Calculated properties

According to r2SCAN+rVV10, TbCo3B2 in P6/mmm has a largest intraband plasma frequency of 4.49 eV and a ratio of the largest to the intermediate principal plasma frequency of 2.2. According to r2SCAN+rVV10, Sc15Os5C19 in P2/m has a largest intraband plasma frequency of 2.91 eV and a ratio of the largest to the intermediate principal plasma frequency of 2.5. At the r2SCAN+rVV10 level, ErSi in Pnma shows a largest intraband plasma frequency of 5.49 eV and a ratio of the largest to the intermediate principal plasma frequency of 2.0.